Computed values

HSE06 on r2SCAN geometries predicts that an O atom (bonded to 3 In; 2.97 Å from the defect) at an O vacancy (charge 0; the missing O was bonded to 2 In and 1 Ga; nearest metals Ga at 1.7 Å, In at 1.9 Å, In at 2.4 Å, In at 3.0 Å and Ga at 3.1 Å) in amorphous In-Ga-O with In:Ga = 2:1 (remark: such values missed their lab check; a learned potential made the glass) has a nuclear quadrupole coupling constant C_Q of ¹⁷O of 6.44 MHz.

DFT-r2SCAN predicts that an O atom (bonded to 3 In and 1 Zn; 3.61 Å from the defect) at an O vacancy (charge 0; the missing O was bonded to 3 In; nearest metals In at 1.3 Å, In at 1.7 Å, In at 3.4 Å, Zn at 3.5 Å and In at 3.5 Å) in amorphous In-Zn-O with In:Zn = 2:1 (remark: such values missed their lab check; a learned potential made the glass; the structure isn't a minimum in HSE06; it may ionize in a larger cell; includes a lasting rearrangement of the glass) has a nuclear quadrupole coupling constant C_Q of ¹⁷O of -2.46 MHz and a ηQ of 0.32.

DFT-r2SCAN predicts that an O atom (bonded to 2 Ga and 1 Zn; 2.93 Å from the defect) at interstitial H (charge -1; as H on metal; nearest metals Zn at 1.7 Å, Zn at 1.7 Å, Ga at 2.5 Å, Ga at 3.1 Å and Ga at 3.3 Å) in amorphous Ga-Zn-O with Ga:Zn = 2:1 (remark: such values missed their lab check; a learned potential made the glass; usually not the lowest form at this charge; includes a lasting rearrangement of the glass) has a nuclear quadrupole coupling constant C_Q of ¹⁷O of 5.40 MHz and a ηQ of 0.38.

LAK on r2SCAN geometries gives an O atom (bonded to 4 Ga; to 3 Ga without the defect; 2.76 Å from the defect) at an O vacancy holding one H (charge -1; as H on metal; the missing O was bonded to 3 Ga; nearest metals Ga at 1.6 Å, Ga at 1.9 Å, Ga at 2.1 Å, Ga at 3.2 Å and Ga at 3.4 Å) in Ga₂O₃ (amorphous) (remark: such values missed their lab check; a learned potential made the glass; metals trap two of the electrons) a nuclear quadrupole coupling constant C_Q of ¹⁷O of 3.82 MHz.

HSE06 on r2SCAN geometries gives an O atom (bonded to 1 In, 2 Ga and 1 Zn; 3.35 Å from the defect) at interstitial H (charge -1; as H on metal; nearest metals In at 1.9 Å, In at 2.0 Å, Ga at 3.0 Å, Ga at 3.2 Å and In at 3.4 Å) in amorphous In-Ga-Zn-O (In:Ga:Zn = 2:3:1) (remark: such values missed their lab check; a learned potential made the glass; the structure isn't a minimum in HSE06; usually not the lowest form at this charge) a nuclear quadrupole coupling constant C_Q of ¹⁷O of 5.22 MHz.

HSE06 on r2SCAN geometries predicts that an O atom (bonded to 2 In and 1 Zn; 2.72 Å from the defect) at interstitial H (charge -1; as a hydroxyl; nearest metals Zn at 2.5 Å, In at 2.6 Å, In at 2.9 Å, In at 2.9 Å and In at 3.0 Å) in amorphous In-Zn-O with In:Zn = 5:1 (remark: such values missed their lab check; a learned potential made the glass; it may ionize in a larger cell; metals trap two of the electrons, and in HSE06 such forms are almost never as stable as charge +1) has a nuclear quadrupole coupling constant C_Q of ¹⁷O of 4.49 MHz.

HSE06 on r2SCAN geometries gives an O atom (bonded to 1 In and 2 Ga; 2.48 Å from the defect) at interstitial H (charge -1; as a hydroxyl; nearest metals Ga at 2.3 Å, Ga at 2.5 Å, Ga at 2.6 Å, Ga at 2.7 Å and Ga at 2.7 Å) in amorphous In-Ga-O with In:Ga = 1:5 (remark: such values missed their lab check; a learned potential made the glass; metals trap two of the electrons, and in HSE06 such forms are almost never as stable as charge +1; includes a lasting rearrangement of the glass) a nuclear quadrupole coupling constant C_Q of ¹⁷O of 5.81 MHz.

DFT-r2SCAN gives an O atom (bonded to 3 In; 3.12 Å from the defect) at an O vacancy holding one H (charge +1; as H on metal; the missing O was bonded to 2 In and 2 Ga; nearest metals Ga at 1.8 Å, Ga at 2.1 Å, In at 2.5 Å, In at 2.6 Å and In at 3.6 Å) in amorphous In-Ga-Zn-O (In:Ga:Zn = 3:2:1) (remark: such values missed their lab check; a learned potential made the glass) a nuclear quadrupole coupling constant C_Q of ¹⁷O of 6.53 MHz and a ηQ of 0.29.

LAK on r2SCAN geometries gives an O atom (bonded to 2 Ga and 1 Zn; 3.57 Å from the defect) at an O vacancy holding two H (charge +2; as one H on metal and a hydroxyl; the missing O was bonded to 3 Ga; nearest metals Ga at 1.9 Å, Ga at 2.0 Å, Ga at 2.1 Å, Zn at 3.0 Å and Ga at 3.1 Å) in amorphous Ga-Zn-O with Ga:Zn = 5:1 (remark: such values missed their lab check; a learned potential made the glass) a nuclear quadrupole coupling constant C_Q of ¹⁷O of 5.33 MHz.

HSE06 on r2SCAN geometries gives an O atom (bonded to 4 Zn; 3.52 Å from the defect) at an O vacancy (charge +2; the missing O was bonded to 1 In, 1 Ga and 2 Zn; nearest metals Zn at 2.2 Å, Ga at 2.3 Å, Zn at 2.4 Å, In at 2.6 Å and Zn at 3.4 Å) in amorphous In-Ga-Zn-O (In:Ga:Zn = 2:1:3) (remark: such values missed their lab check; a learned potential made the glass) a nuclear quadrupole coupling constant C_Q of ¹⁷O of -2.73 MHz.

DFT-r2SCAN predicts that an O atom (bonded to 2 In and 1 Ga; 2.51 Å from the defect) at interstitial H (charge -1; as H on metal; nearest metals In at 1.8 Å, Ga at 2.3 Å, In at 2.9 Å, In at 2.9 Å and In at 3.7 Å) in amorphous In-Ga-Zn-O (In:Ga:Zn = 10:1:1) (remark: such values missed their lab check; a learned potential made the glass; usually not the lowest form at this charge) has a nuclear quadrupole coupling constant C_Q of ¹⁷O of 5.06 MHz and a ηQ of 0.59.

LAK on r2SCAN geometries gives an O atom (bonded to 2 In, 1 Ga and 1 Zn; 2.82 Å from the defect) at an O vacancy holding one H (charge -1; as H on metal; the missing O was bonded to 2 In and 2 Zn; nearest metals Zn at 1.7 Å, Zn at 1.9 Å, In at 2.4 Å, Zn at 2.5 Å and Ga at 3.2 Å) in amorphous In-Ga-Zn-O (In:Ga:Zn = 3:1:1) (remark: such values missed their lab check; a learned potential made the glass; it may ionize in a larger cell; metals trap two of the electrons, and in HSE06 such forms are almost never as stable as charge +1; includes a lasting rearrangement of the glass) a nuclear quadrupole coupling constant C_Q of ¹⁷O of -2.53 MHz.